DFT results

We ran DFT-r2SCAN on Ba3Zn2 (space group P4/mmm) and found that its single-crystal elastic constant C11 is 35.5 GPa, its single-crystal elastic constant C12 is 7.3 GPa, its single-crystal elastic constant C13 is 8.5 GPa, its single-crystal elastic constant C33 is 29.6 GPa, its single-crystal elastic constant C44 is 11.1 GPa and its single-crystal elastic constant C66 is 11.9 GPa.

When BaFeCd2H8 (space group P-3m1) is calculated with r2SCAN shifted to the HSE06 gap, the refractive index extrapolated to infinite wavelength is 2.17, the optical dielectric constant is 4.72, the real refractive index (589 nm) is 2.25, the optical birefringence (λ → ∞) is 0.002, the birefringence Δn at 589 nm is 0.008 and the Abbe's number is 20.

When tetragonal Ga2MgRh3 (space group P4/mmm, #123) is calculated with DFT-r2SCAN, the interband part of Im ε(ω) at a photon energy of 0.5 eV is 17, the interband part of Im ε(ω) at a photon energy of 0.75 eV is 23, the interband part of Im ε(ω) at a photon energy of 1 eV is 22, the interband part of Im ε(ω) at a photon energy of 1.25 eV is 21, the interband part of Im ε(ω) at a photon energy of 1.5 eV is 22 and the interband part of Im ε(ω) at a photon energy of 2 eV is 17.

When rhombohedral CuRh3Sr2 (space group R-3m, #166) is calculated with DFT-r2SCAN, the ΔHf is -0.2 eV per atom.